Task: estimate the r²SCAN+rVV10 result for half-Heusler MnNiSb in F-43m.
Answer: net magnetic moment 1.35 μB per atom
Experimentally, MnNiSb (F-43m) has a saturation moment per atom of 1.4 μB (ground state).

Q: What does GGA-PBE give for SiO2 in I-4?
A: The density is 1.45 g/cm³, the energy above competing phases is 101 meV/atom and the cohesive energy is 6.29 eV/atom.
As measured, SiO2 (phase not stated) has a cohesive energy of 6.41 eV per atom. As measured, SiO2 (α tridymite, C2/c) has a density of 2270 kg/m³.